4H-SiC, Fe at an interstitial site, 4H polytype, charge state 0, S = 1, approximate C_3v symmetry by r²SCAN on HSE06 geometries -> summed spin population Σρ(C) 0.41 electrons, summed spin population Σρ(Fe) 1.50 electrons, summed spin population Σρ(Si) 0.09 electrons